We ran r2SCAN meta-GGA on an O atom (bonded to 2 Ga and 1 Zn; 2.80 Å from the defect) (the lower in shift of 2 such) at interstitial H (charge -1; as H on metal; nearest metals Zn at 1.6 Å, Ga at 1.8 Å, Ga at 2.7 Å, Ga at 2.8 Å and Ga at 2.8 Å) in amorphous Ga-Zn oxide (Ga:Zn = 5:1) (remark: not checked against measurements; a learned potential made the glass; usually not the lowest form at this charge; without the cell's charged background, about 0.2 eV higher per unit of positive charge; with the core hole its sign may differ) and found that its O 1s XPS binding energy shift (initial-state approximation) referenced to the mean of all O sites in the defect-free film is -0.04 eV and its initial-state oxygen 1s core-electron binding energy minus that of the same atom without the defect is -0.04 eV.

We ran r2SCAN meta-GGA on an O atom (bonded to 1 In, 2 Ga and 1 Zn; 3.08 Å from the defect) at interstitial H (charge +1; as a hydroxyl; nearest metals Ga at 2.2 Å, Zn at 2.4 Å, Ga at 2.7 Å, In at 2.8 Å and In at 2.9 Å) in amorphous In-Ga-Zn oxide (In:Ga:Zn = 1:4:1) (remark: not checked against measurements; a learned potential made the glass; without the cell's charged background, about 0.2 eV higher per unit of positive charge; with the core hole its sign may differ) and found that its O 1s XPS binding energy shift (initial-state approximation) referenced to the mean of all O sites in the defect-free film is 0.26 eV and its initial-state oxygen 1s core-electron binding energy minus that of the same atom without the defect is 0.16 eV.

When an O atom (bonded to 3 In; 2.98 Å from the defect) at interstitial H (charge -1; as H on metal; nearest metals In at 1.9 Å, In at 2.0 Å, In at 2.9 Å, Zn at 3.1 Å and Zn at 3.4 Å) in amorphous In-Zn oxide (In:Zn = 5:1) is calculated with r2SCAN meta-GGA (remark: not checked against measurements; a learned potential made the glass; usually not the lowest form at this charge; without the cell's charged background, about 0.2 eV higher per unit of positive charge; with the core hole its sign may differ), the O 1s XPS binding energy shift (initial-state approximation) referenced to the mean of all O sites in the defect-free film is 0.33 eV and the initial-state oxygen 1s core-electron binding energy minus that of the same atom without the defect is 0.05 eV.